Calculated properties

CoSi2 (Fm-3m), random distribution of interstitial carbon, 12.1 per 100 lattice sites, begun on the site that a DFT search chose, begun with parallel moments by LDA on PBEsol geometries (remark: the interstitials may not be on their most stable site; many defects may have changed form on relaxing; some light atoms bonded to each other; not fully relaxed) => average magnitude of the atomic magnetic moments 0.00 μB, maximum magnitude of the on-site magnetic moment 0.00 μB
Co2Si (Pnma), antisite disorder, long-range order parameter 0.51, where 1 is ordered and 0 random, begun with parallel moments by DFT-PBEsol (remark: any ferromagnetism of this host is weak, and may not be real; a cell changed shape, which a film might not allow) => average magnitude of the atomic magnetic moments 0.38 μB, maximum magnitude of the on-site magnetic moment 1.59 μB